We ran r²SCAN on Rh6SrAs4 (P-6m2, No. 187) and found that its ε″ (interband, 3 eV) is 14 and its ε″ (interband, 5 eV) is 7.6. We ran r²SCAN on Rh3Nb (P63/mmc, No. 194) and found that its L* is 83, its a* (CIELAB colour) is -1, its b* coordinate in CIELAB colour space is -5 and its C* (CIELAB color) is 5.